First-principles data

Crystal  Space group  System  Functional  Remark  Result
Sr2ZrSnO6  No. 123  -  DFT-PBEsol  -  calculated VBM–CBM gap 2.6 eV
CrZn3Se4  P-43m  spins alternating (001) planes  DFT-r2SCAN  -  magnetic moment 0.0 μB per atom
GaAl5P4As2  No. 8  biaxial ε_∥ = -2%, (001) plane  DFT-PBEsol  -  calculated VBM–CBM gap 1.3 eV
Cd2GeO4  No. 122  -  MACE-MPA-0 (machine-learned potential)  -  lowest ω_opt(Γ) (< 0 if imaginary) 53.36 1/cm
CsFeSb  No. 129  -  DFT-PBEsol  -  average DOS within approximately ±0.2 eV of the Fermi level 1.180 states/eV per atom; maximum site-projected spin moment 2.166 μB
C4Cl3CoO4Ge  No. 146  at 1 GPa  r2SCAN+rVV10  -  calculated lowest direct band-gap energy E_dir 3.327 eV
Sc4SbS2  Cmcm  -4.5% biaxial strain in the (001) plane  mBEEF  -  average DOS within approximately ±0.4 eV of the Fermi level 0.514 states/eV per atom
ordered In0.6Al0.4Sb0.8As0.2  No. 44  -  r2SCAN+D3(BJ)  doubtful: it includes the strain energy of another functional's geometry  enthalpy of formation -0.2 eV per atom